First-principles data

[r2SCAN+rVV10] cubic LiInSe2 (Fd-3m, No. 227): bulk modulus = 49 GPa
[r2SCAN] Pt6AsTe3 (R3m): bulk modulus = 65 GPa
[r2SCAN+U] monoclinic Cu2Ta3NbO11 (P21, No. 4): bulk modulus = 181 GPa
[r2SCAN] ErFe2Ga2C (P4/mmm): bulk modulus = 129 GPa